Calculated properties

We ran LAK on AgAlSeS (Cc) and found that its average volume per atom is 23.9 Å^3/atom.

We ran HSE06 on Al₃B₂As₅ (I4̄m2) and found that its calculated direct gap Eg,dir is 1.319 eV.

When CuAgBi (P6₃mc) is calculated with r2SCAN, the near-Fermi-level density of states (DOS, window half-width ≈ 0.2 eV) is 0.417 states/eV per atom.

When K₃TaSeTe₃ (R3m) is calculated with revTPSS, the electron effective mass is 0.98 m0.

When Zn₂SnTe₂Se₂ (P2) is calculated with PET-MAD-S 1.6 (machine-learned potential), the lowest zone-centre optic mode frequency (negative when imaginary) is 56.89 cm^-1.

We ran HSE06 on BaMgAsBr (P4/nmm) and found that its calculated VBM–CBM gap is 1.84 eV.

We ran optB88-vdW on ordered YGa₀.₅Al₀.₅ (P4/mmm) and found that its formation enthalpy is -0.55 eV per atom.

When Ti₃Pt (Pm3̄n) (+2% (111) biaxial strain, out-of-plane dimension fixed) is calculated with HSE06 (remark: without LO-TO splitting), the highest optical phonon frequency at Γ is 293 cm^-1.

We ran MS2 on Zn₂Y (Fd3̄m) and found that its average volume per atom is 18.5 Å^3/atom.

When B4PAsSb2 (Amm2) is calculated with r2SCAN, the average volume per atom is 15.3 Å^3/atom.

When LiO (P4₂/mmc) (using the AgO cell parameters) is calculated with PBEsol, the near-Fermi-level density of states (DOS, window half-width ≈ 0.2 eV) is 1.239 states/eV per atom, the average Fermi velocity is 2.276 10⁵ m/s, the directionally averaged bare plasma frequency is 4.238 eV, the in-plane Drude plasma frequency is 3.016 eV, the c-axis unscreened plasma energy is 5.974 eV and the direction-averaged resistivity scaling figure of merit (ρ0λ) is 9.062 10⁻¹⁶ Ω m².

When Zr₂N (Pnnm) is calculated with r2SCAN, the average volume per atom is 16.1 Å^3/atom.

We ran PBEsol on SrAl2Si2O8 (P-3) and found that its average volume per atom is 13.7 Å^3/atom.

We ran SevenNet-l3i5 (machine-learned potential) on LuSbO₄ (C2/c) and found that its bulk modulus B is 146 GPa.

We ran PET-OMAD-S (machine-learned potential) on Y3GaSe2 (Immm) (-1% biaxial strain in the (001) plane) and found that its average volume per atom is 23.4 Å^3/atom.

We ran PBEsol on Ge₂N₂O (Cmc2₁) (ε_[010] = -2%, uniaxial) and found that its static dielectric constant κ is 7.6.

When Mg₂PbS₃ (P3̄m1) is calculated with LDA, the harmonic average of the effective mass of holes over crystal directions is 0.381 m0.

We ran PET-MAD-S 1.6 (machine-learned potential) on Ti₃WIn₂ (P4/mmm) and found that its bulk modulus B is 106 GPa.

We ran PBEsol on ordered Si₀.₅Ge₀.₁Sn₀.₄ (I4̄m2) and found that its average volume per atom is 25.8 Å^3/atom.

When Lu3CuO6 (P-1) (+3% uniaxial strain along [100], other dimensions held) is calculated with PBEsol, the lowest zone-centre optic mode frequency (negative when imaginary) is 71.49 cm^-1.

When Sr2Ca2Sb2S (I4/mmm) (on the lattice of Sr2Ca2Bi2S) is calculated with HSE06, the lowest zone-centre optic mode frequency (negative when imaginary) is 43.86 cm^-1.

When RuPtGa₂ (P4/mmm) is calculated with PET-MAD-S 1.6 (machine-learned potential) (remark: without LO-TO splitting), the highest optical phonon frequency at Γ is 235 cm^-1.

We ran PET-OMat-S (machine-learned potential) on Ca₂RuGaN (P4/mmm) and found that its formation enthalpy is -0.52 eV per atom.

When BaZn₂GaSn (I4mm) is calculated with SevenNet-0 (machine-learned potential) (remark: doubtful: it relaxed to a cell whose proportions differ from the given one's by over 8%), the arithmetic mean of the Voigt and Reuss shear moduli is 8.95 GPa, the VRH-averaged elastic modulus E is 24.84 GPa, the elastic stiffness coefficient c11 is 49.81 GPa, the elastic stiffness coefficient c12 is 25.81 GPa, the elastic stiffness coefficient c13 is 32.83 GPa and the elastic stiffness coefficient c33 is 54.26 GPa.